RPBE//rev-vdW-DF2 run on CH₂CH₂CH₂CH₂CHCH ring adsorbed on W(110) (remark: the same calculation in rev-vdW-DF2 missed its lab check on binding energies) finished: harmonic Gibbs free energy of adsorption at 10 Pa and 200 °C = 0.79 eV, harmonic Gibbs free energy of adsorption at 10 Pa and 300 °C = 1.07 eV, harmonic Gibbs free energy of adsorption at 10 Pa and 400 °C = 1.35 eV
rev-vdW-DF2 run on Ru(cymene)(tmm) adsorbed on Ru(0001), cymene: p-cymene, tmm: trimethylenemethane (remark: this method missed its lab check on binding energies) finished: harmonic Gibbs free energy of adsorption at 10 Pa and 200 °C = -0.45 eV, harmonic Gibbs free energy of adsorption at 10 Pa and 300 °C = -0.15 eV, harmonic Gibbs free energy of adsorption at 10 Pa and 400 °C = 0.14 eV
optB88-vdW//rev-vdW-DF2 run on SiCl3F adsorbed on Si-terminated hexagonal MoSi2(10-11) (remark: the same calculation in rev-vdW-DF2 missed its lab check on binding energies) finished: harmonic Gibbs free energy of adsorption at 10 Pa and 200 °C = 0.69 eV, harmonic Gibbs free energy of adsorption at 10 Pa and 300 °C = 0.93 eV, harmonic Gibbs free energy of adsorption at 10 Pa and 400 °C = 1.16 eV
rev-vdW-DF2 run on BH₂F adsorbed on the Mo(110) surface (remark: this method missed its lab check on binding energies) finished: harmonic Gibbs free energy of adsorption at 10 Pa and 200 °C = -0.83 eV, harmonic Gibbs free energy of adsorption at 10 Pa and 300 °C = -0.57 eV, harmonic Gibbs free energy of adsorption at 10 Pa and 400 °C = -0.32 eV
optB88-vdW//rev-vdW-DF2 run on Hhfac adsorbed on Ir(111), Hhfac: hexafluoroacetylacetone (enol) (remark: the same calculation in rev-vdW-DF2 missed its lab check on binding energies) finished: harmonic Gibbs free energy of adsorption at 10 Pa and 200 °C = -0.20 eV, harmonic Gibbs free energy of adsorption at 10 Pa and 300 °C = 0.12 eV, harmonic Gibbs free energy of adsorption at 10 Pa and 400 °C = 0.44 eV
optB88-vdW//rev-vdW-DF2 run on CH₃NCH₂ adsorbate on CoSi₂(111), Si-terminated (remark: the same calculation in rev-vdW-DF2 missed its lab check on binding energies) finished: harmonic Gibbs free energy of adsorption at 10 Pa and 200 °C = -0.06 eV, harmonic Gibbs free energy of adsorption at 10 Pa and 300 °C = 0.22 eV, harmonic Gibbs free energy of adsorption at 10 Pa and 400 °C = 0.50 eV
r²SCAN+rVV10//rev-vdW-DF2 run on SiO adsorbate on TaSi₂(101̄2), Si-terminated (remark: the same calculation in rev-vdW-DF2 missed its lab check on binding energies) finished: harmonic Gibbs free energy of adsorption at 10 Pa and 200 °C = -1.75 eV, harmonic Gibbs free energy of adsorption at 10 Pa and 300 °C = -1.50 eV, harmonic Gibbs free energy of adsorption at 10 Pa and 400 °C = -1.25 eV
r²SCAN+rVV10//rev-vdW-DF2 run on SiCl3N(CH3)2 adsorbed on Co/Si-terminated CoSi(100) (remark: the same calculation in rev-vdW-DF2 missed its lab check on binding energies; an adsorbed state has a lower form, perhaps behind a barrier; the slab's lower magnetic state isn't used) finished: harmonic Gibbs free energy of adsorption at 10 Pa and 200 °C = 0.21 eV, harmonic Gibbs free energy of adsorption at 10 Pa and 300 °C = 0.49 eV, harmonic Gibbs free energy of adsorption at 10 Pa and 400 °C = 0.76 eV